DFT results

Compound; Symmetry; Functional; Remark; BeS–HgS mixing energy (F-43m endmembers as reference) [meV per atom]
Be3HgS4; P-43m; vdW-DF3-opt2; -; 108.6
BeHgS2; P-4m2; LDA; doubtful: it includes the strain energy of another functional's geometry; 77.83
BeHg3S4; P-43m; LDA; doubtful: it includes the strain energy of another functional's geometry; 41.34